Crystal & Symmetry & System & Method & Remark & Result \\
\hline
PdFe & P6$_3$/mmc & - & MACE-MPA-0 (machine-learned potential) & - & lowest ω$_{opt}$(Γ) (< 0 if imaginary) 72.95 cm^-1 \\
Sc3AlN4 & Pmmm & C substituting for N (site 2 of 3), under +0.75% of biaxial strain in the (100) plane ({110} on the underlying cubic axes), 1 in 16 & SevenNet-0 (machine-learned potential) & - & ΔE$_{sub}$ 3.5 eV \\
(100)-oriented Al$_2$GaCa$_3$Sb surface & Imm2 & slab thickness = 10.8 Å & SevenNet-l3i5 (machine-learned potential) & - & surface formation energy 0.6 J m⁻² \\
Hf$_3$N$_2$O$_3$ & Cmcm & Hf-site Nb (NbHf) (next to 2 N and 4 O), 1-in-12 replacement & revPBE & - & calculated widest band gap in the vicinity of the Fermi level 2.589 eV; calculated E$_{LUMO}$ − E$_{HOMO}$ 0.000 eV \\
BiSbTe$_3$ & - & neutral Te vacancy defect (VTe) (next to 2 Bi and 1 Sb) in a sheet, 20-site supercell & PBEsol & doubtful & E$_{vac}$ − E$_{CBM}$ 4.4 eV \\
B2 AlNi & Pm-3m & (110) surface, 10.2 Å film & PET-OMat-S (machine-learned potential) & - & surface formation energy 1.6 J m⁻² \\
In$_4$GaAlP$_6$ & Pm, monoclinic & - & PBE & - & avg. distance from Ga to its 4 NNs 2.429 Å; avg. distance from In to its 4 NNs 2.562 Å \\
ordered Si$_{0.125}$Ge$_{0.875}$ & Amm2 & Ge-site C (CGe) (site 4 of 5), 1-in-28 replacement & PET-OMat-S (machine-learned potential) & - & ΔE$_{sub}$ 2.2 eV \\